First-principles data

rhombohedral NiFe3Zr2 in R-3m, (11-20) face / DFT (r2SCAN) / surface energy: 2.37 J/m²
orthorhombic SnPd2Ba in Pnma, (010) face / DFT (r2SCAN) / surface energy: 0.80 J/m²
Ni5Pt4 in I4/mmm, (101) surface / DFT (r2SCAN) / surface energy: 2.10 J/m²
PbAu2O4 in I41/a, (110) surface / DFT (r2SCAN) (remark: may be polar) / surface energy: 1.07 J/m²
rhombohedral SiB6CP6 in R3m, (11-23) face / r²SCAN+rVV10 / surface energy: 2.45 J/m²
orthorhombic ordered Ta1.5Nb0.5Si in Cmmm, (201) face / DFT (r2SCAN) / surface energy: 2.75 J/m²
tetragonal Pd4YBaGe2Si2 in P4/mmm, (001) face, alt. termination / DFT (r2SCAN) / surface energy: 0.83 J/m²
tetragonal PbSrTe2 in P4/mmm, (113) face / r²SCAN+rVV10 / surface energy: 0.52 J/m²
tetragonal In2CdGeP4 in I-42m, (110) face / r²SCAN+rVV10 / surface energy: 0.86 J/m²
ZnBeSiO4 in R3, (01-12) surface / DFT (r2SCAN) / surface energy: 1.49 J/m²
monoclinic Hf3Ge7TcSiF32 in Pm, (010) face / r²SCAN+rVV10 / surface energy: 0.25 J/m²
hexagonal VTa3N4 in P-6m2, (10-12) face / DFT (r2SCAN) / surface energy: 3.04 J/m²
La2ON in R-3m, (0001) surface / DFT (r2SCAN) / surface energy: 1.14 J/m²
W10Ge10Si9 in C2/m, (100) surface / DFT (r2SCAN) / surface energy: 1.14 J/m²
trigonal SrGe4O9 in P321, (10-11) face / DFT (r2SCAN) (remark: may be polar) / surface energy: 1.19 J/m²
Sc2GaTe in Cmcm, (010) surface / DFT (r2SCAN) / surface energy: 0.18 J/m²